Computed values

cubic tantalum(IV) carbide (TaC) (Fm-3m), pure shear stress on the (111) plane in the [11-2] direction | DFT (r2SCAN) | interatomic distance of the most elongated Ta-C neighbor pair at 0% applied shear strain 2.231 angstrom | interatomic distance of the most elongated Ta-C neighbor pair at 1.4% applied shear strain 2.237 angstrom | interatomic distance of the most elongated Ta-C neighbor pair at 3.5% applied shear strain 2.247 angstrom | interatomic distance of the most elongated Ta-C neighbor pair at 7% applied shear strain 2.266 angstrom | interatomic distance of the most elongated Ta-C neighbor pair at 10.5% applied shear strain 2.287 angstrom